{"compound": "clean Mo(110)", "system": "surface Mo atom (bonded to 10 Mo, and to O of the adsorbate; 0.1 Å above the adsorbate-free surface's top heavy atom; one of 2 alike) beside intact adsorbed EtOH, areal coverage of 0.89 per square nanometer", "method": "PBEsol ΔSCF on r²SCAN+rVV10 geometries", "Mo 3d5/2 binding energy (referenced to the Fermi level, calibrated to one measured line) [eV]": 227.80, "Mo 3d5/2 binding energy shift relative to the substrate peak [eV]": -0.10}
{"compound": "clean Cu(111)", "system": "Mo atom (in Cl3MoO; bonded to O and 3 Cl, and to 3 Cu of the surface) of reacted MoOCl4 (split into Cl3MoO (on Cu) and Cl (on Cu)), areal coverage of 1.14 per square nanometer", "method": "RPBE ΔSCF on r²SCAN+rVV10 geometries", "remark": "its lab check passed, but had no case like this; its calibration, in a metal, may not carry over; other products may be lower; less sure for a transition metal in a compound", "Mo 3d5/2 binding energy (referenced to the Fermi level, calibrated to one measured line) [eV]": 228.92}
{"compound": "α-cristobalite SiO2(101) with 4.9 single silanols per nm²", "system": "Mo atom (in C8H18MoN2; bonded to 2 N, and to O of the surface) of the adsorbed product of the step O-Mo(NtBu)2(NMe2)* + H → O-Mo(NtBu)2* + HNMe2 (earlier: Mo(NtBu)2(NMe2)2 binds at O-H and loses NMe2 as HNMe2), coverage 0.61 per nm²", "method": "HSE06 ΔSCF on r²SCAN+rVV10 geometries", "remark": "its lab check passed, but had no case like this; its calibration, in a metal, may not carry over; the product may have lower forms; about the mean of a spin-split line; less sure for a transition metal in a compound", "BE(Mo 3d5/2) relative to E_vac of the surface prior to adsorption (single-line experimental calibration) [eV]": 236.18}
{"compound": "clean p(2×2)-reconstructed Si0.5Ge0.5(100) surface with asymmetric dimers", "system": "Mo atom (in ClMoO2; bonded to 2 O and Cl, and to Ge of the surface) of reacted MoO2Cl2 (split into ClMoO2 (on Ge and Si) and Cl (on Si)), areal coverage of 0.82 per square nanometer", "method": "HSE06 ΔSCF on r²SCAN+rVV10 geometries", "remark": "its lab check passed, but had no case like this; one random arrangement of the alloy; its calibration, in a metal, may not carry over; other products may be lower; less sure, as electrons probably drifted into a level that the hole pulls down; less sure for a transition metal in a compound", "BE(Mo 3d5/2) relative to E_vac of the surface prior to adsorption (single-line experimental calibration) [eV]": 235.61}